With DFT (PBEsol), we obtain for monoclinic SnGeO4 (space group P21/c, monoclinic) a lattice constant a of 5.474 Å, a lattice constant b of 4.637 Å, a lattice constant c of 5.486 Å, a density of 6.572 g/cm³, a mean distance to the nearest neighbour of 1.919 Å and a β of the conventional cell of 112.1 °.
With r2SCAN+rVV10, we obtain for N substituting for O (NO) (site 2 of 3) in orthorhombic chromium trioxide (CrO3) (space group Ama2, orthorhombic) (dopant: N, 16.7%) a lattice constant a of 5.756 Å, a lattice constant b of 8.288 Å, a lattice constant c of 4.577 Å, a mean distance from the doped site to its nearest neighbour of 1.618 Å and a change in volume per atom of -0.615 %.
Calculations on O substituting for C (OC) (site 2 of 3) in rhombohedral Ti8C5 (space group R-3m, rhombohedral) (1/20 substitution) with DFT (PBEsol) yield a lattice constant a of 6.064 Å, a lattice constant c of 14.73 Å, a mean distance from the doped site to its 6 nearest neighbours of 2.161 Å and a change in volume per atom of -0.314 %.
Calculations on Sb substituting for Ta in TaNbVN3 (space group P3m1) (1 in 4) with DFT (r2SCAN) yield a lattice constant a of 2.897 Å, a lattice constant c of 8.501 Å, a mean distance from the doped site to its 6 nearest neighbours of 2.345 Å and a change in volume per atom of 1.589 %.
Calculations on MoRe3S4Te4 (space group R3m) with DFT (PBE) yield a lattice constant a of 7.171 Å and a lattice constant c of 17.91 Å.
With DFT (PBE), we obtain for orthorhombic LiNaC2 (space group Imm2, orthorhombic) a lattice constant a of 4.060 Å, a lattice constant b of 5.099 Å and a lattice constant c of 5.989 Å.
Calculations on Ge substituting for P (GeP) in pretulite (scandium phosphate) (1/6 substitution) with DFT (r2SCAN) yield a lattice constant a of 6.617 Å, a lattice constant c of 5.897 Å, a mean distance from the doped site to its 4 nearest neighbours of 1.732 Å and a change in volume per atom of 2.418 %.
With DFT (PBEsol), we obtain for trigonal AlInNSb (space group P3m1, trigonal) a lattice constant a of 3.876 Å and a lattice constant c of 6.567 Å.
Calculations on orthorhombic Ni5CoFe2 (space group Pmmm, orthorhombic) with DFT (PBE) yield a lattice constant a of 3.522 Å, a lattice constant b of 3.583 Å and a lattice constant c of 7.049 Å.
With DFT (PBEsol), we obtain for tetragonal Al6Ni2IrRu3 (space group P4mm, tetragonal) a lattice constant a of 4.156 Å and a lattice constant c of 8.894 Å.
With DFT (PBE), we obtain for orthorhombic Ni2GeSi (space group Pmn21, orthorhombic) a lattice constant a of 3.399 Å, a lattice constant b of 5.326 Å, a lattice constant c of 5.735 Å, a density of 6.976 g/cm³, a mean distance to the nearest neighbour of 2.322 Å and a shortest distance between two atoms of 2.279 Å.
With DFT (r2SCAN), we obtain for Pt substituting for Cu (PtCu) in rhombohedral AlCuSSe (space group R3m, rhombohedral) (dopant: Pt, 25%) a lattice constant a of 3.840 Å, a lattice constant c of 19.31 Å, a mean distance from the doped site to its 3 nearest neighbours of 2.350 Å and a change in volume per atom of 1.834 %.
With DFT (PBE), we obtain for rhombohedral Sn3Zr3N8 (space group R-3m, rhombohedral) a lattice constant a of 6.466 Å and a lattice constant c of 15.96 Å.
With DFT (PBE), we obtain for Nb substituting for Ti (NbTi) in orthorhombic TiHfSi4 (space group F222, orthorhombic) (1/6 substitution) a lattice constant a of 4.938 Å, a lattice constant b of 8.465 Å, a lattice constant c of 8.769 Å, a mean distance from the doped site to its 10 nearest neighbours of 2.768 Å and a change in volume per atom of 0.145 %.
With DFT (PBE), we obtain for tetragonal zirconium titanate (ZrTiO4) (space group I-4m2, tetragonal) a lattice constant a of 3.919 Å and a lattice constant c of 10.25 Å.
With PBE+D3(BJ), we obtain for I substituting for Se in beta-InSe (space group P63/mmc) (1 in 16) a lattice constant a of 4.060 Å, a lattice constant c of 16.88 Å, a mean distance from the doped site to its 3 nearest neighbours of 2.977 Å and a change in volume per atom of 1.468 %.
Calculations on orthorhombic RuCo (space group Cmcm, orthorhombic) with DFT (PBEsol) yield a lattice constant a of 2.557 Å, a lattice constant b of 9.335 Å, a lattice constant c of 3.915 Å, a density of 11.38 g/cm³, a mean distance to the nearest neighbour of 2.392 Å and a shortest distance between two atoms of 2.324 Å.
With DFT (PBE), we obtain for rock-salt scandium monocarbide a lattice constant a of 4.682 Å, a density of 3.686 g/cm³, a mean distance to the nearest neighbour of 2.341 Å and a mean distance from C to its 6 nearest neighbours of 2.341 Å. As measured, it has a density of 3.59 g/cm³.
Calculations on In substituting for Ge (site 2 of 6) in Ge3Si (space group P3m1) (1 in 24) with DFT (PBE) yield a lattice constant a of 4.029 Å, a lattice constant c of 13.25 Å, a mean distance from the doped site to its 4 nearest neighbours of 2.557 Å and a change in volume per atom of 1.517 %.
Calculations on Hg substituting for Ga (HgGa) (site 2 of 2) in trigonal Al3Ga2InSb6 (space group P3m1, trigonal) (1/6 substitution) with DFT (PBE) yield a lattice constant a of 4.459 Å, a lattice constant c of 21.84 Å, a mean distance from the doped site to its 4 nearest neighbours of 2.812 Å and a change in volume per atom of 0.442 %.
With DFT (PBEsol), we obtain for Ti substituting for Zr (Ti(Zr)) in tetragonal V2Zr (space group I41/amd, tetragonal) (-1.2% biaxial strain in the (001) plane, 1/8 doping) a lattice constant a of 5.068 Å, a lattice constant c of 7.335 Å, a mean distance from the doped site to its 16 nearest neighbours of 2.982 Å and a change in volume per atom of -0.998 %.
With DFT (r2SCAN), we obtain for Al substituting for Si (AlSi) (8-fold site) in tetragonal CuZrSi2 (space group P4/nmm, tetragonal) (1/16 substitution) a lattice constant a of 3.705 Å, a lattice constant c of 9.064 Å, a mean distance from the doped site to its 8 nearest neighbours of 2.766 Å and a change in volume per atom of 0.543 %.
Calculations on Pb substituting for Al (PbAl) in rhombohedral Al2YLaO6 (space group R32, rhombohedral) (1/8 substitution) with DFT (PBEsol) yield a lattice constant a of 5.404 Å, a lattice constant c of 13.20 Å, a mean distance from the doped site to its 6 nearest neighbours of 2.220 Å and a change in volume per atom of 5.722 %.
Calculations on B substituting for C (BC) (site 8 of 8) in rhombohedral SiC4 (space group R3m, rhombohedral) (1/32 substitution) with DFT (PBE) yield a lattice constant a of 2.772 Å, a lattice constant c of 34.51 Å, a mean distance from the doped site to its 4 nearest neighbours of 1.845 Å and a change in volume per atom of 0.616 %.